At the r2SCAN with HSE06 band edges level, N on O's site in Sr3CaO4 in Cmmm (site 4h at 0.26 0 0.5, in the growth that favours it most) shows a charge-state 0 formation energy (EF at the VB maximum) of 1.10 eV.
At the r2SCAN + spin-orbit coupling level, Ga₂CuIr₂MnTi₂ in P4̄m2 shows a magnetocrystalline anisotropy K of -0.26 MJ/m³ and an anisotropy energy E_ani of -0.19 meV per magnetic atom.
According to r2SCAN, the Mössbauer hyperfine parameters of 193Ir in magnesium iridium platinum boride MgIrPtB in Amm2 has an Ir quadrupole splitting of 2.39 mm/s, a zz component of the Ir electric-field-gradient tensor in its principal axis system of 14.5 ×10²¹ V/m² and a ηQ(Ir) of 0.66.
At the r2SCAN+rVV10 and r2SCAN level, BeCN₂ in Cm shows a conduction-band polaron mass of 1.6 m_e.
At the r2SCAN + spin-orbit coupling level, p-type conduction in yttrium molybdenum oxide Y₂Mo₃O₁₂ in Pba2 (remark: The holes are so heavy that they may hop rather than move in bands, which the calculation assumes) shows a maximum S²σ/τ at 300 K of 1.9 ×10¹⁰ W/(m K² s).
According to r2SCAN, the Sc-V-Ru compound ScVRu in Cmcm has a paramagnetic Curie temperature θp of 76 K.
According to r2SCAN, the 193Ir Mössbauer spectrum of La2IrZn3Ge4 in P-4m2 has an Ir quadrupole splitting of -0.71 mm/s, a zz component of the Ir electric-field-gradient tensor in its principal axis system of -4.62 ×10²¹ V/m² and a ηQ(Ir) of 0.00.
According to r2SCAN, the Mössbauer hyperfine parameters of 119Sn in Y-Ir-Sn compound Y₅Ir₂Sn in I4/mcm has a Sn isomer shift δ (vs. CaSnO₃ or SnO₂) of 1.78 mm/s, a Sn quadrupole splitting of 0.25 mm/s, a zz component of the Sn electric-field-gradient tensor in its principal axis system of -2.99 ×10²¹ V/m² and a ηQ(Sn) of 0.00.
At the r2SCAN level, the Pd-Au-Zn compound Pd₅Au₂Zn in I4/mmm shows a zz component of the Au electric-field-gradient tensor in its principal axis system of 8.89 ×10²¹ V/m², a ηQ(Au) of 0.43, an unsigned quadrupole coupling constant (QCC) of Au of 118 MHz and a position of the highest-frequency peak in the gold NQR spectrum of 60.6 MHz.
According to r2SCAN+rVV10, SrH₄P₂O₄ in C2/c (at T = 300 K) has a median group velocity vg of the heat carriers in the direction of maximum thermal conductivity of 2.3 km s⁻¹ and a median relaxation time of heat-carrying phonons along the highest-κ direction of 7.0 ps.
According to r2SCAN+rVV10, a PtSSe/BiTeCl van der Waals heterostructure has an interface dipole barrier of -0.008 eV.
At the r2SCAN + spin-orbit coupling level, the Fe-Zn-Ga compound Fe₁₄ZnGa in Cmmm shows an orbital magnetic moment of zinc with spins along c of -0.003 μB and an orbital magnetic moment of zinc with spins along the b axis of -0.002 μB.
At the r2SCAN level, the La-Y-Al compound LaY₂Al in Immm shows a plasma energy ħω_p of 2.64 eV, a Fermi-surface rms average of vF of 2.81 ×10⁵ m/s, a resistivity–mean free path product (ρλ) of 21.4 ×10⁻¹⁶ Ω m², a lowest Drude plasma frequency of 2.21 eV, a highest plasma frequency ωp in any direction of 3.33 eV and a ρ0λ along the best axis of 14.6 ×10⁻¹⁶ Ω m².
According to r2SCAN, Dy(HCO₂)₃ in R3m has a u_rms of O along c at 298 K of 0.095 Å and an rms thermal displacement of O atoms normal to the c axis at 298 K of 0.110 Å.
According to r2SCAN+U, the barium cobalt rhodium oxide BaCoRhO₆ in P1 has a one-dimensional rms displacement of Ba atoms at 298 K of 0.099 Å, a one-dimensional rms displacement of Co atoms at 298 K of 0.075 Å, a one-dimensional rms displacement of Rh atoms at 298 K of 0.073 Å and a one-dimensional rms displacement of O atoms at 298 K of 0.100 Å.
According to r2SCAN+U, the francium copper manganese fluoride FrCuMnF₆ in P1̄ has a V/N of 15.9 Å3/atom.
According to r2SCAN, In₃Au₂PtY₂Gd in Amm2 has a zz component of the Pt electric-field-gradient tensor in its principal axis system of 15.4 ×10²¹ V/m², a ηQ(Pt) of 0.00, a zz component of the Au electric-field-gradient tensor in its principal axis system of 27.1 ×10²¹ V/m², a ηQ(Au) of 0.01, an unsigned quadrupole coupling constant (QCC) of Au of 359 MHz and a position of the highest-frequency peak in the gold NQR spectrum of 179 MHz.
According to r2SCAN + spin-orbit coupling, Ni3Rh2Pt3 in Immm has a Rh orbital magnetic moment (spin quantization axis along a) of 0.060 μB and an orbital magnetic moment of rhodium with spins along the b axis of 0.058 μB.
At the r2SCAN+rVV10 with HSE06 band edges level, BaTiO₃(100) (P4mm) with a BiOF(001) (P4/nmm) overlayer (remark: this method missed its lab check) shows a CBO (BiOF − BaTiO₃) of -0.28 eV.
At the r2SCAN level, non-crystalline NiWSi (atomic ratio Ni:W:Si = 68:5:27) (remark: a learned potential made the glass) shows a Young's modulus (Y) of 141.039 GPa.
At the r2SCAN + spin-orbit coupling level, holes in BaAu2SnS4 in C2221 (remark: The undoped crystal's own electrons and holes change the coefficient by 10 μV/K or more up to 10¹⁸ per cm³ at 900 K, and the second set's often at heavier doping and lower temperature too. Those values hang on the gap, and on giving electrons and holes the same relaxation time. r2SCAN usually makes a gap too narrow. HSE06 gives these bands a gap of 1.40 eV) shows a Seebeck coefficient S at T = 900 K and doping concentration 1e+21 cm⁻³ of 49 μV/K.
At the r2SCAN level, ErGa2 on β-Ga2O3(010) shows a specific interfacial energy of -0.15 J m⁻².
According to r2SCAN, the Mössbauer hyperfine parameters of 197Au in Zn₃AuIrNiZr₃ in P6̄ has an Au quadrupole splitting of 2.02 mm/s, a zz component of the Au electric-field-gradient tensor in its principal axis system of 19.0 ×10²¹ V/m² and a ηQ(Au) of 0.00.
At the r2SCAN level, the Mössbauer hyperfine parameters of 197Au in Ag-Au-Zn compound Ag₃Au₃Zn₁₀ in P6̄2m shows an Au quadrupole splitting of -0.97 mm/s, a zz component of the Au electric-field-gradient tensor in its principal axis system of -8.84 ×10²¹ V/m² and a ηQ(Au) of 0.43.